Within r2SCAN, Ba₃Pd₈Pt [R3̄m, #166] is found to have an unscreened intraband plasma energy of 2.37 eV, a lowest bare plasma energy over all polarisations of 1.72 eV, a lowest plasmon frequency of 22.12 eV, a solar absorptivity of the opaque material of 47 %, a visible light transmittance of a 10 nm film of 26 % and a width of the photon-energy range with hyperbolic dispersion of 0.00 eV.
Within r2SCAN, NiPd₂Sn₄ [C2/m, #12] is found to have an unscreened intraband plasma energy of 5.55 eV, a lowest bare plasma energy over all polarisations of 4.29 eV, a lowest plasmon frequency of 14.63 eV, a localised surface plasmon Q factor (−ε_1/ε_2) for 633 nm light of 0.13, a solar absorptivity of the opaque material of 33 % and a visible light transmittance of a 10 nm film of 18 %.